Simulation summary

When Cs2Bi2ZnS5 (space group Pnma) is calculated with r²SCAN, the bandgap (r2SCAN, SOC not included) is 2.03 eV. When sodium magnesium sulfide (Na6MgS4) (space group #186) is calculated with r²SCAN, the bandgap (r2SCAN, SOC not included) is 3.17 eV. We ran r²SCAN on InAl2P3 (space group Cc) and found that its bandgap (r2SCAN, SOC not included) is 1.96 eV. When C8H6CdCl2N4 (space group #63) is calculated with r²SCAN, the bandgap (r2SCAN, SOC not included) is 2.14 eV.